Ba3Rh3Cu2IrSn6 [F222] by PET-MAD-S 1.6 (machine-learned potential) → highest zone-centre vibration of the computed cell 203.0 cm⁻¹
Lu4C3 [I-43d] by GGA-PBEsol → highest zone-centre vibration of the computed cell 554.1 cm⁻¹, Poisson's ratio (Hill average) 0.304, longitudinal speed of sound in a polycrystal 3.805 km/s, transverse speed of sound in a polycrystal 2.021 km/s, elastic Debye temperature 271.4 K
Nb3PS6 [P21/m] by PET-MAD-S 1.6 (machine-learned potential) → highest zone-centre vibration of the computed cell 474.5 cm⁻¹
CaLaIr4AsP3 [Imm2] by PET-OMat-S (machine-learned potential) → highest zone-centre vibration of the computed cell 371.8 cm⁻¹
scandium orthotantalate (ScTaO4) [I41/a] by SevenNet-0 (machine-learned potential) → highest zone-centre vibration of the computed cell 773.8 cm⁻¹
BaSb2Ga2O7 [R32] by SevenNet-0 (machine-learned potential) → highest zone-centre vibration of the computed cell 810.6 cm⁻¹
Be4SeO7 [R3] by GGA-PBEsol → highest zone-centre vibration of the computed cell 817.7 cm⁻¹
Ag2In2SO3 [Pm] by GGA-PBEsol → highest zone-centre vibration of the computed cell 504.9 cm⁻¹
Mg6STe4Se [C2] by PET-OMat-S (machine-learned potential) → highest zone-centre vibration of the computed cell 297.6 cm⁻¹
Cu3IrIn8 [Pm-3m] by GGA-PBEsol → highest zone-centre vibration of the computed cell 178.2 cm⁻¹
Sr4HfTiO8 [Cmmm] by SevenNet-0 (machine-learned potential) → highest zone-centre vibration of the computed cell 797.4 cm⁻¹, energy of mixing from Sr2TiO4 and Sr2HfO4 in the I4/mmm structure 3.727 meV/atom
KLiTa2O6 [R3] by GGA-PBEsol → highest zone-centre vibration of the computed cell 937.0 cm⁻¹
Sn2Ge6Se6TeS [Imm2] by PET-OMat-S (machine-learned potential) → highest zone-centre vibration of the computed cell 220.2 cm⁻¹
Mg4Pt4Zn3In [P-43m] by GGA-PBEsol → highest zone-centre vibration of the computed cell 276.8 cm⁻¹
Zr3TiS4Se4 [Cm] by rVV10 → highest zone-centre vibration of the computed cell 315.6 cm⁻¹
UWO4F4, sheet by SOGGA → highest zone-centre vibration of the computed cell 1067 cm⁻¹